Calculated properties

compound  system  method  remark  titanium 2p3/2 core-electron binding energy shift (ΔCEBE) from the same level in the substrate [eV]
clean TiN(100) surface  surface Ti atom (bonded to 5 N, and to N of the adsorbate; 0.1 Å below the adsorbate-free surface's top heavy atom) beside intact adsorbed NEt3, coverage = 0.86/nm2  PBEsol ΔSCF on r²SCAN+rVV10 geometries  its lab check passed, but had no case like this  0.15